DFT-PBEsol predicts that HfTiZr2O8 (P-42m, No. 111) (remark: doubtful) has a mh* (harmonic average over directions) of 2.276 m₀.
r²SCAN+rVV10 predicts that SrAg4AsSb (R3m, No. 160) ([0001] axis strained uniaxially by -2.4%) has a near-Fermi-level density of states (DOS, window half-width ≈ 0.2 eV) of 0.120 states/eV per atom.
HSE06@PBE gives BeGeP2 (I-42d, No. 122) ([001] axis strained uniaxially by +3%) a calculated Eg of 1.45 eV.
rSCAN predicts that PtPd2Cd (C2/m, No. 12) (biaxially strained by +2.25% in the (100) plane) has a near-Fermi-level density of states (DOS, window half-width ≈ 0.2 eV) of 0.779 states/eV per atom and a mean Fermi velocity ⟨vF⟩ of 3.465 10⁵ m/s.
DFT (LDA) predicts that RuIrCo2 (C2/m) (+0.8% uniaxial strain along [010]) has a near-Fermi-level density of states (DOS, window half-width ≈ 0.2 eV) of 1.468 states/eV per atom, a mean Fermi velocity ⟨vF⟩ of 3.287 10⁵ m/s, a DOS spin polarization near EF of -7.72 % and a maximum site-projected spin moment of 1.256 Bohr magnetons.
Stillinger-Weber (force field) predicts that CdTe ([001] axis strained uniaxially by +3.6%) has a minimum optical phonon frequency ω_min at the Γ point (imaginary modes negative) of 165.4 1/cm.
PET-MAD-S 1.6 (machine-learned potential) gives PbAg4Sb2 (R-3m, No. 166) a C11 of 103.4 GPa, a C12 of 54.91 GPa, a C13 of 47.14 GPa, a C33 of 73.94 GPa and a C44 of 12.62 GPa.
As measured, BN (cubic, F-43m) has a shear modulus of 405 GPa (polycrystal, 298 K, binderless sintered, grain size 2-12 um). As measured, BN (α, P63/mmc) has a Young's modulus of 84.83 GPa (ceramic, 298 K, hot-pressed, parallel to pressing direction). MACE-MPA-0 (machine-learned potential) gives w-BN a Hill-averaged shear modulus GH of 316.1 GPa, a VRH-averaged elastic modulus E of 751.1 GPa, a C11 of 864.2 GPa, a C12 of 194.5 GPa, a C13 of 126.2 GPa and a C33 of 990.0 GPa.